GeBi₂Te₄ [R3m, #160]
functional: rev-vdW-DF2
remark: doubtful: the gap is so narrow that the bands may be inverted
me*: 0.12 m₀

SrAl₄ intermetallic [I4/mmm, #139], (100) face, 4.4 Å thin film
functional: DFT-PBEsol
computed energy gap: 0.0 eV

rubidium carbide RbC₈ [P6/mmm, #191]
functional: DFT (LDA)
V/N: 13 Å3/atom

FeCo5 [Cm], Ru substituting for Co (site 6 of 10), 10% Ru
functional: DFT-PBEsol
density of states N(E) averaged over approximately EF ± 0.4 eV: 1.337 states/eV per atom
spin polarization P close to the Fermi level: -9.21 %
total magnetic moment per cell: 17.19 μ_B
largest atomic spin magnetic moment: 2.301 μ_B

MoSTe [R3m, #160]
functional: WC
computed energy gap: 0.3 eV

titanium chromium phosphide TiCrP [P6̄2m, #189], As_P defect (6-fold site), 11.1% As doping
functional: DFT-r2SCAN
density of states N(E) averaged over approximately EF ± 0.4 eV: 0.615 states/eV per atom

indium gallium aluminum oxide InGaAl₂O₆ [R3, #146], N_O defect (site 1 of 2), 16.7% N doping
functional: LAK
computed widest gap in the density of states around EF: 1.902 eV
computed HOMO-LUMO energy gap ΔEHL: 1.410 eV

CoFe intermetallic, (110) slab, thickness ~8 Å, Ga replacing the outermost Fe atoms
functional: DFT-PBEsol
work function: 4.8 eV

Al2Cu [P2/m], (001) surface, 6.6 Å film
functional: DFT-PBEsol
density of states N(E) averaged over approximately EF ± 0.2 eV: 0.503 states/eV per atom

TiFe2Ni3O8 [C2/m]
functional: CHGNet 0.3.0 (machine-learned potential)
G_Hill: 33.56 GPa
polycrystalline Young's modulus (Hill): 92.34 GPa
maximum phonon frequency at Γ (simulation cell): 570.1 1/cm
ΔE_mix vs. R3̄m Fe₃Ni₃O₈ and R3̄m Ti₃Ni₃O₈: -56.27 meV/atom
Poisson's ratio (Hill): 0.376
isotropic aggregate VP: 5.801 km s⁻¹

Cs₂Tl₂BrCl₅ [I4mm, #107]
functional: DFT-PBEsol
formation energy from the elements: -1.3 eV/atom

Hf₂ZrCN₂ [P3m1, #156], neutral Hf_Zr defect, 24-atom host supercell, chemical potentials taken from the elemental phases
functional: RPBE
remark: doubtful: it includes the strain energy of another functional's geometry
defect formation energy: 0.0 eV

Ti₃WCN(010) [Imm2, #44], 6.4 Å thin film
functional: DFT-PBE
mean NN distance: 2.046 Å
slab thickness d between the centres of the outermost atoms: 4.447 Å
smallest interatomic separation: 2.005 Å

hafnium zirconium titanium nitride Hf₂ZrTiN₄ [Pmmm, #47], Cl_N defect (next to 4 Hf and 2 Ti), 1 out of 16
functional: DFT-PBEsol
density of states N(E) averaged over approximately EF ± 0.4 eV: 0.347 states/eV per atom

orthorhombic RuB₂, Ag_Ru defect, 1 out of 16
functional: DFT-PBEsol
lattice parameter along the a axis: 2.853 Å
unit-cell parameter b: 4.642 Å
lattice parameter c: 4.039 Å
average of the 8 shortest interatomic distances from the doping site: 2.268 Å
volumetric strain based on volume per atom: 0.860 %

orthorhombic MgGeN₂(100), 5.5 Å thin film
functional: PET-OMat-S (machine-learned potential)
E_surf: 1.5 J/m^2

barium palladium mercury oxide Ba₂Pd₇Hg₃O₁₄ [C2/m, #12]
functional: DFT-PBE
lattice parameter along the a axis: 10.77 Å
unit-cell parameter b: 6.438 Å
lattice parameter c: 10.97 Å

β-InSe, two-dimensional structure, 1-layer
functional: PBE+D3
remark: doubtful: it includes the strain energy of another functional's geometry
formation energy from the elements: -0.5 eV/atom

sodium barium strontium phosphide Na₃BaSr₂P₃ [Amm2, #38]
functional: DFT-PBEsol
me*: 0.37 m₀

yttrium rhenium aluminum antimonide Y₂Re₂AlSb [Amm2, #38]
functional: DFT-r2SCAN
V/N: 21 Å3/atom

WVS₃Se [P3m1, #156], Cl_Se defect, 11.1% Cl doping
functional: PBE+D3(BJ)
lattice parameter along the a axis: 3.173 Å
lattice parameter c: 12.10 Å
average of the 3 shortest interatomic distances from the doping site: 2.403 Å
volumetric strain based on volume per atom: -0.287 %

InTaS₂Se₂(001) [P2₁/c, #14], 9.5 Å thin film
functional: DFT-PBE
ionisation energy: 4.8 eV

ordered Sr₀.₅Ca₀.₅F₂ [P4/mmm, #123]
functional: HSE03
computed energy gap: 8.8 eV

rhodium platinum oxide RhPtO₄ [Cmmm, #65]
functional: DFT (LDA)
density of states N(E) averaged over approximately EF ± 0.4 eV: 0.577 states/eV per atom